DFT results

We ran transition-state theory on r²SCAN+rVV10 on the reaction [C7H5O2]* + MoCl5 → Cl* + [C7H5O2]MoCl4* at a full inhibitor layer of benzoic acid (bound by PhCOOH + OH* → C7H5O2* + H2O; 4.5 per nm²) on amorphous Al₂O₃ with 7.2 OH/nm² (1.11 nm² supercell, gas pressure 10 Pa) (remark: not checked against measurements; from a constrained structure, not a true saddle; one patch of a glass that a learned potential made; the final products' energy is unknown; the slab has a lower form; with estimated vibrations) and found that its log10 of the net turnover frequency in s⁻¹ at 250 °C, neglecting competing reactions is -35.8, its log10 of the net turnover frequency in s⁻¹ at 400 °C, neglecting competing reactions is -28.4 and its log10 of the net turnover frequency in s⁻¹ at 550 °C, neglecting competing reactions is -23.6.